Relaxed structures from a DFT study of interstitial Si near the interface of HfO2/SiO2 on Si(001)

They can include metastable forms and reference structures, such as a clean host or a free molecule. Learned potentials proposed many of the starting structures, and made any amorphous part.

A periodic cell (H8Hf66O260Si245, charge +2), relaxed in HSE06:
579
Lattice="10.8885 10.8885 0 -10.8885 10.8885 0 1.0762 -0.3654 37.9438" pbc="T T T"
O 2.867 13.617 0.139
O -2.559 8.105 0.188
O -8.016 13.626 0.163
O -2.55 19.008 0.199
Si -1.423 9.264 0.281
Si 4.047 14.735 0.294
Si -6.845 14.755 0.322
Si -1.408 20.16 0.278
Si 2.006 7.058 0.405
Si -6.767 9.411 0.434
Si 4.109 9.386 0.428
Si 1.611 12.62 0.435
Si 2.036 17.957 0.368
Si 1.613 1.748 0.462
Si -3.687 6.978 0.494
Si -3.67 17.874 0.509
Si -1.705 3.575 0.63
Si -3.373 12.688 0.595
Si 7.518 12.683 0.597
Si -1.702 14.462 0.626
Si 0.263 19.035 1.543
Si 0.245 8.153 1.564
Si 2.838 10.942 1.625
Si -8.046 10.952 1.637
Si 3.031 5.47 1.743
Si -5.246 8.202 1.748
Si 5.643 8.2 1.749
Si -2.402 10.904 1.725
Si 8.496 10.905 1.727
Si -5.206 13.675 1.675
Si 5.679 13.666 1.669
Si 3.04 16.354 1.711
Si -2.58 5.391 1.799
Si -2.565 16.28 1.803
Si 0.108 2.778 1.878
Si 0.113 13.655 1.86
Si -1.104 6.796 3.001
Si -9.35 9.536 2.999
Si 1.534 9.541 3.003
Si -6.608 12.276 2.991
Si 4.276 12.266 2.982
Si -1.088 17.686 2.993
Si 1.565 4.169 3.088
Si -6.538 6.805 3.122
Si 4.354 6.811 3.134
Si -3.85 9.574 3.053
Si 7.042 9.574 3.05
Si 1.569 15.055 3.063
Si -1.096 1.297 3.201
Si -3.96 4.112 3.159
Si -1.095 12.183 3.192
Si -3.951 15.005 3.161
Si -2.537 2.712 4.435
Si 0.212 5.498 4.447
Si -7.97 8.192 4.381
Si -2.481 8.168 4.372
Si 2.918 8.197 4.384
Si -5.252 10.92 4.387
Si 5.635 10.917 4.383
Si -7.955 13.633 4.385
Si -2.531 13.6 4.432
Si 2.932 13.632 4.371
Si 0.221 16.38 4.436
Si -2.474 19.053 4.364
Si -5.243 5.471 4.532
Si -10.624 10.836 4.494
Si 0.263 10.841 4.495
Si -5.236 16.36 4.536
Si -1.155 4.093 5.769
Si 4.259 4.087 5.799
Si -3.83 6.838 5.798
Si 1.572 6.854 5.775
Si -6.599 9.545 5.755
Si -1.147 9.502 5.789
Si 4.289 9.547 5.756
Si -9.277 12.26 5.784
Si -3.899 12.258 5.773
Si 1.61 12.266 5.78
Si 6.983 12.255 5.773
Si -1.149 14.982 5.764
Si 4.253 14.973 5.793
Si -3.823 17.727 5.797
Si 1.573 17.736 5.771
Si -1.147 20.386 5.787
Si 0.215 2.728 7.121
Si 2.915 5.479 7.123
Si -5.226 8.193 7.129
Si 5.665 8.193 7.125
Si -2.52 10.892 7.103
Si 2.954 10.91 7.149
Si 8.365 10.885 7.099
Si -5.245 13.621 7.13
Si 0.216 13.619 7.122
Si 5.635 13.62 7.126
Si 2.911 16.362 7.124
Si -2.497 5.45 7.155
Si 0.21 8.166 7.156
Si -7.933 10.905 7.152
Si -2.491 16.338 7.153
Si 0.209 19.046 7.153
Si -1.172 1.36 8.457
Si -3.893 4.083 8.479
Si 1.566 4.118 8.468
Si -6.595 6.81 8.476
Si -1.142 6.811 8.518
Si 4.298 6.814 8.478
Si -9.316 9.526 8.483
Si 1.572 9.537 8.486
Si 7.029 9.547 8.485
Si -3.856 9.551 8.483
Si -6.569 12.267 8.508
Si -1.17 12.256 8.465
Si 4.313 12.27 8.509
Si -3.885 14.974 8.485
Si 1.56 15.006 8.477
Si -1.142 17.695 8.523
Si 2.958 2.788 9.812
Si -5.244 5.444 9.843
Si 5.651 5.449 9.846
Si -7.939 8.177 9.842
Si 2.953 8.187 9.841
Si 0.168 10.873 9.816
Si 5.693 10.913 9.847
Si 11.055 10.863 9.807
Si -2.54 13.601 9.843
Si 8.342 13.593 9.829
Si 2.949 13.673 9.82
Si 0.215 5.445 9.857
Si -2.519 8.181 9.856
Si 8.366 8.176 9.859
Si -5.188 10.913 9.851
Si 0.208 16.33 9.872
Si 1.566 1.377 11.035
Si 1.556 12.274 11.059
Si -1.202 4.085 11.151
Si 4.318 4.105 11.249
Si -3.897 6.816 11.187
Si 1.584 6.823 11.191
Si 6.988 6.819 11.204
Si -6.525 9.527 11.168
Si -1.184 9.54 11.245
Si 4.355 9.541 11.177
Si 9.702 9.535 11.243
Si -1.209 14.982 11.186
Si 4.312 14.99 11.249
Si 1.581 17.706 11.201
Si -3.862 12.249 11.27
Si 7.023 12.243 11.262
Si 0.168 2.65 12.38
Si -7.91 10.976 12.355
Si 2.966 10.98 12.379
Si 0.162 13.546 12.418
Si -2.54 5.463 12.527
Si 2.963 5.518 12.573
Si -5.203 8.17 12.604
Si 0.217 8.17 12.552
Si 5.681 8.188 12.608
Si -5.211 13.622 12.64
Si 5.671 13.612 12.63
Si -2.554 16.361 12.569
Si 2.956 16.393 12.583
Si 0.211 19.058 12.557
Si -2.562 10.849 12.677
Si 8.324 10.846 12.67
Si 1.519 4.037 13.649
Si -9.209 9.604 13.683
Si 1.664 9.605 13.71
Si 1.515 14.934 13.694
Si -1.161 6.808 13.899
Si -6.61 12.196 13.896
Si -1.115 12.214 13.91
Si 4.27 12.209 13.912
Si 9.788 12.21 13.877
Si -1.167 17.718 13.933
Si -6.628 6.897 14.012
Si 4.247 6.928 14.011
Si -3.883 15.015 14.015
Si 7.03 15.005 13.965
Si -3.89 9.473 14.121
Si 6.996 9.487 14.133
Si 2.608 2.515 15.003
Si 0.046 5.166 15.024
Si 2.6 13.402 15.046
Si 0.57 0.185 15.09
Si -2.156 2.966 15.137
Si -7.605 8.754 15.148
Si 0.551 11.067 15.126
Si 0.03 16.07 15.057
Si 3.275 8.777 15.179
Si -5.8 10.39 15.197
Si 5.086 10.406 15.208
Si -2.173 13.856 15.179
Si -5.018 5.735 15.263
Si 5.844 5.786 15.284
Si -2.663 7.832 15.425
Si 8.223 7.864 15.467
O 1.56 1.393 15.574
O -1.039 4.068 15.647
O 1.554 12.27 15.589
O -1.06 14.972 15.67
O -3.84 6.754 15.751
O 7.052 6.773 15.762
H 0.849 5.784 16.102
H 0.806 16.689 16.154
O 3.028 3.374 16.325
O 3.006 14.218 16.396
O 0.296 10.228 16.519
O -2.724 13.091 16.523
O 8.148 13.092 16.466
O 0.298 21.104 16.47
H -5.531 10.807 16.604
H 5.361 10.824 16.613
O 2.475 19.485 16.603
O 5.087 5.444 16.693
O 2.491 8.645 16.651
O 5.172 16.17 16.666
O -1.991 8.088 16.918
O -2.032 19.025 16.98
Si 1.274 20.215 17.421
Si 1.274 9.345 17.478
Si 2.571 3.4 17.866
O -0.852 5.892 17.905
Si 2.536 14.295 17.933
O -4.431 14.488 17.866
O 1.045 3.965 18.044
Si 7.856 13.548 17.978
Si -3.057 13.648 17.997
O 6.415 14.287 17.992
O -0.926 16.849 18.007
Si 5.277 4.677 18.082
Si -1.095 7.477 18.125
O 1.031 14.929 18.071
Si 5.304 15.454 18.086
O 0.335 8.223 18.173
Si -1.121 18.444 18.194
O 0.336 19.135 18.169
O -8.224 12.788 18.435
O -1.709 3.48 18.48
O -1.699 14.401 18.509
O 3.794 4.213 18.583
Si -0.414 4.483 18.572
O -8.926 10.244 18.562
O 1.937 10.258 18.643
O 2.563 12.82 18.566
O 3.801 15.092 18.609
Si -0.427 15.431 18.627
O 7.602 12.289 18.937
O -3.497 12.474 19.002
O -4.918 5.525 19.229
O 5.878 5.591 19.285
Si -8.831 11.636 19.351
Si 1.972 11.641 19.47
O -1.854 7.637 19.583
O -1.795 18.75 19.68
O 0.564 1.266 19.78
O 0.451 12.083 19.856
O 6.689 10.054 20.005
O -4.347 10.17 20.032
O -0.222 4.737 20.157
O -0.2 15.684 20.201
Si 7.588 11.395 20.261
Si -3.481 11.531 20.29
O -1.912 11.19 20.535
O 9.177 11.096 20.555
O -7.932 11.445 20.682
Si -4.596 5.199 20.765
O 2.84 11.485 20.823
Si -4.572 16.1 20.791
Si -0.41 1.019 21.018
Si -0.592 11.93 21.047
O -3.125 15.475 21.093
Si -1.61 7.943 21.155
O -3.13 4.717 21.259
Hf -4.892 8.795 21.294
Hf 5.91 8.801 21.293
Si -1.734 18.936 21.285
O -0.472 8.973 21.416
O 5.21 15.04 21.373
O -5.665 15.063 21.435
O -4.721 6.653 21.491
O 6.272 6.673 21.511
O 7.08 12.108 21.614
O 3.203 16.704 21.597
O 3.183 5.793 21.738
O -3.993 12.196 21.674
Hf -1.159 4.458 21.783
O -0.895 13.348 21.848
Hf -1.217 15.386 21.784
O -0.812 2.392 21.87
O -6.77 8.326 21.92
O 4.05 8.269 21.915
O -3.027 8.403 21.911
O -0.686 19.927 21.898
O 7.752 8.549 22.049
O 2.784 3.188 22.091
O -1.44 6.587 22.119
O 2.796 14.082 22.114
Si 3.824 15.297 22.133
O -1.608 17.497 22.08
O 1.571 18.779 22.06
O 0.458 0.353 22.242
Si 3.836 4.393 22.184
O 1.444 7.678 22.287
Si 2.975 18.122 22.311
Si 2.931 7.227 22.429
O 0.042 11.197 22.351
O 5.337 10.29 22.559
Hf -7.958 12.002 22.552
Hf 3.066 11.927 22.709
O -5.183 10.031 22.832
O 0.346 4.742 23.129
Hf -3.374 6.481 23.147
Hf 0.53 9.29 23.122
O 0.342 15.709 23.128
Hf 0.726 20.189 23.193
Hf 7.515 6.659 23.31
O 2.511 10.01 23.304
O -8.197 10.135 23.503
Hf 6.536 11.745 23.486
Hf -4.283 11.728 23.563
O -6.266 12.533 23.62
O 4.818 12.795 23.568
O 1.551 12.771 23.657
O 1.599 1.883 23.793
O -4.47 4.924 23.808
O 3.807 15.53 23.788
Hf -0.437 1.615 23.936
O 3.842 4.524 23.863
O -2.072 4.915 23.933
Hf -0.474 12.527 23.933
O -2.083 15.784 23.93
O -4.475 15.92 23.864
O 5.826 7.635 24.044
O 8.42 12.909 23.983
O -2.509 12.973 23.986
O 3.246 18.085 23.979
O 3.312 7.219 24.09
O -5.038 7.522 24.076
Hf -6.514 9.043 24.105
Hf 4.371 9.245 24.142
Hf 1.831 14.749 24.143
Hf 1.818 3.871 24.206
Si -2.048 9.28 24.548
Hf -0.444 6.082 24.633
O 0.54 18.729 24.637
O -2.388 7.54 24.684
O 0.516 7.889 24.734
O 10.664 10.681 24.706
Hf -0.521 16.938 24.691
O -2.21 18.344 24.767
O -3.453 10.232 24.851
O 6.221 10.164 24.856
O -0.028 10.86 24.863
Hf 4.992 5.977 25.007
Hf 7.503 14.491 25.012
Hf -3.391 14.552 25.022
Hf 5.037 16.743 25.017
O 3.713 11.166 25.146
O 0.097 3.047 25.301
O 0.1 13.979 25.272
O 1.356 5.527 25.377
O 1.304 16.348 25.43
O -6.118 10.635 25.491
O 6.569 12.571 25.477
O -4.395 12.655 25.451
Hf -6.379 13.272 25.629
Hf 4.505 13.041 25.695
O 2.66 3.079 25.92
O 2.706 13.91 25.852
O 5.573 14.855 25.95
Hf 2.128 7.338 26.046
O -7.281 8.605 26.011
O -5.355 14.953 25.985
Hf 2.067 18.141 26.03
O 3.717 8.747 26.067
O -1.652 9.277 26.209
O 6.662 6.327 26.337
O -4.179 6.194 26.356
O -1.083 5.977 26.486
O 3.706 6.011 26.531
O 8.678 9.79 26.48
O 3.689 16.848 26.482
O -1.138 16.895 26.584
Hf 6.887 10.666 26.698
O 1.662 0.707 26.845
Hf 8.306 7.619 26.763
Hf 10.614 10.428 26.771
Hf -4.517 10.731 26.802
O -2.891 3.71 26.915
Hf -2.5 7.425 26.891
Hf -0.181 10.514 26.855
O -2.961 14.666 26.936
O 1.265 19.957 26.88
O 1.336 9.121 26.973
Hf 3.1 10.441 27.015
O 1.585 11.709 27.021
O -0.833 1.435 27.115
Hf -7.679 10.3 27.082
O -0.948 12.365 27.108
Hf 1.02 2.635 27.206
Hf 0.921 13.623 27.157
O 4.744 11.79 27.369
O -6.303 12.28 27.357
O -3.934 8.836 27.478
O 6.546 8.889 27.57
Hf 6.525 15.739 27.912
Hf -4.378 15.937 27.929
O -0.939 18.809 28.009
O 1.889 6.861 28.082
O 1.845 17.689 28.067
O -0.447 3.875 28.229
O -0.896 7.743 28.226
O -5.916 10.014 28.22
O -3.776 12.029 28.201
O 7.301 12.02 28.157
O -0.537 14.806 28.209
O 2.233 14.626 28.328
O 2.286 3.737 28.4
Hf -2.055 13.4 28.387
Hf 8.895 13.377 28.363
O 4.91 14.573 28.505
Hf 3.361 16.296 28.466
O 4.885 3.896 28.596
Hf 3.365 5.497 28.557
O -2.818 6.052 28.584
O -2.861 17.103 28.565
O -5.691 6.414 28.778
O 5.19 6.515 28.845
Hf -0.933 16.755 28.756
Hf -0.863 5.774 28.902
O -8.286 9.576 28.886
O -0.291 10.273 28.904
O 10.592 10.298 28.896
O 2.827 9.672 28.97
Hf 0.785 19.37 28.963
Hf -5.141 8.322 29.127
Hf 0.829 8.457 29.056
Hf 5.612 12.733 29.22
Hf -5.343 13.018 29.157
O 1.039 1.772 29.389
Hf 5.792 8.415 29.421
O 0.868 12.77 29.439
O 7.314 14.306 29.422
O -3.614 14.404 29.415
O 5.442 10.548 29.702
O 3.725 12.4 29.9
O -7.042 12.186 29.984
O 0.134 17.869 30.145
O 0.304 6.834 30.216
Hf 2.336 13.841 30.238
Hf 2.414 2.924 30.282
O -3.596 8.383 30.26
O -1.686 12.752 30.256
O 9.314 12.77 30.264
O 2.928 5.081 30.43
O 7.404 8.226 30.39
O 2.897 15.99 30.352
Hf -7.707 10.292 30.605
Hf 3.64 10.398 30.604
Hf -0.024 11.354 30.616
Hf 10.841 11.396 30.581
O -1.322 4.65 30.788
O -6.323 8.866 30.789
O -1.312 15.557 30.77
O 0.849 9.336 30.934
O 1.091 20.306 30.892
O 4.487 8.541 30.968
O -5.045 13.418 31.26
O 5.867 13.368 31.26
Hf -2.951 14.15 31.423
Hf 7.926 14.123 31.421
O 1.075 3.681 31.643
O 1.93 11.726 31.621
O 1.947 0.906 31.704
O 1.095 14.621 31.705
Si -3.202 8.476 31.82
Si -0.282 4.48 32.013
Si 7.737 8.412 31.959
Si -0.275 15.429 31.999
O 3.521 3.357 32.106
O -3.797 4.928 32.074
O -1.744 7.882 32.052
O 3.533 14.292 32.057
O -3.802 15.828 32.092
Hf 0.252 7.84 32.191
O 2.51 18.158 32.163
O -1.666 18.789 32.191
Hf 0.313 18.786 32.169
O 2.418 7.21 32.29
O 7.465 9.95 32.346
O -3.429 10.001 32.286
O 9.884 10.936 32.275
O -1.023 11.042 32.315
Hf 2.587 16.116 32.444
Hf 2.544 5.193 32.506
Si 4.831 13.475 32.522
O 7.853 12.578 32.62
Si -6.029 13.482 32.571
O 0.405 16.761 32.616
O 0.364 5.784 32.688
O -4.385 7.618 32.65
O 3.182 9.834 32.735
O -3.09 12.634 32.659
O 6.554 7.585 32.782
O -7.73 9.857 32.755
O 4.229 11.992 32.845
Hf -6.753 8.007 32.95
O 4.758 16.873 32.9
O 4.754 5.967 32.973
Hf 4.067 7.96 33.011
Si 8.424 11.117 32.952
Si -2.501 11.168 32.951
Si 2.714 11.357 33.024
O -6.603 12.018 33.001
O -1.098 3.565 33.097
Si 6.405 5.944 33.124
Si -4.481 5.976 33.059
Si -8.114 11.403 33.095
O -1.093 14.527 33.101
O 0.257 8.731 33.945
O -5.444 14.232 33.889
O 5.44 14.174 33.855
O 0.331 19.619 33.943
O 1.906 11.675 34.337
O 1.925 0.8 34.391
O 2.493 16.151 34.393
O 2.473 5.22 34.453
O -3.701 5.91 34.478
O -3.664 16.724 34.523
O -2.674 10.965 34.56
O 8.284 10.957 34.568
Si -0.903 3.441 34.773
Si -0.882 14.335 34.767
O 3.49 18.542 34.764
O 3.427 7.633 34.854
O 0.627 2.91 35.113
O 0.644 13.789 35.097
O -1.631 7.473 35.246
O -1.582 18.343 35.243
O -1.29 4.917 35.282
O -2.073 13.386 35.251
O 3.496 13.408 35.326
O 8.795 13.389 35.272
O -1.234 15.8 35.328
O 3.487 2.569 35.366
Si -0.142 8.149 35.391
Si -5.774 13.713 35.424
Si 5.121 13.663 35.393
Si 2.508 17.388 35.429
Si -0.103 19.04 35.386
Si 1.961 1.987 35.51
Si -2.419 6.082 35.484
Si 2.45 6.471 35.478
O 6.21 12.44 35.517
Si 1.963 12.844 35.474
Si -2.378 16.954 35.504
Si -3.078 12.148 35.588
Si 7.821 12.124 35.59
O -4.684 12.493 35.55
O 0.936 6.992 35.71
O 1.008 17.917 35.714
O -0.077 9.222 36.627
O 5.452 14.67 36.626
O -0.065 20.114 36.62
O -5.449 14.716 36.66
O 2.847 5.907 36.94
O 1.879 12.147 36.925
O 2.939 16.823 36.88
O 1.869 1.289 36.958
O -3.049 6.017 36.971
O -3.017 16.911 36.986
O -2.726 11.692 37.079
O 8.157 11.677 37.086
H -0.163 3.629 37.236
H -5.043 9.623 37.169
H 5.822 9.587 37.152
H -0.156 14.506 37.231
O -6.778 7.923 37.889
O 4.098 7.889 37.904
